Computed values

Crystal  Space group  Case  Method  Lowest zone-center optical phonon frequency (negative if imaginary) [cm-1]
L12-ordered AgAu3  -  -  EAM (force field)  84.39
LiCuIn2S4  I-4  -  PET-OMAD-S (machine-learned potential)  75.34
ordered GaP0.5As0.5  P-4m2  on the lattice of In2PAs  PET-OMAD-S (machine-learned potential)  92.07
Ga2SeTe2  -  2D slab, on the lattice of Sc2SeTe2  PET-OMat-S (machine-learned potential)  -104.9
Na2MgSn  P6_3/mmc  -3% biaxial strain in the (0001) plane  PET-OMat-S (machine-learned potential)  46.83
BaSrAl8  Cmmm  -1.6% uniaxial strain along [100]  SevenNet-0 (machine-learned potential)  41.75
AlB2-type VB2  P6/mmm  -3% biaxial strain in the (0001) plane  BLYP  445.4
W2C  Pbcn  -  GGA-PBEsol  104.7